Calculated properties

TiAu (Pm-3m), same cell size and shape as TiZn | PBE (remark: doubtful) | net magnetization 0.41 Bohr magnetons per atom
MnTiCl<sub>6</sub>, ultrathin sheet, biaxial strain ε<sub>∥</sub> = +1.2% | PBE | net magnetization 0.62 Bohr magnetons per atom
matlockite-type SmOCl | r2SCAN | net magnetization 1.67 Bohr magnetons per atom
B2 FeAl, uniaxial ε_[001] = +2%, ε<sub>⊥</sub> = 0 | PBEsol | net magnetization 0.35 Bohr magnetons per atom
FeCoB2 (Pmc21) | PBEsol | net magnetization 0.25 Bohr magnetons per atom
LaBiV2O7 (Imma) | r2SCAN | net magnetization 0.09 Bohr magnetons per atom
GdOs2C2 (Fddd) | PBE+U | net magnetization 1.46 Bohr magnetons per atom
Gd2CF2 (P-3m1) | HSE06 | net magnetization 2.80 Bohr magnetons per atom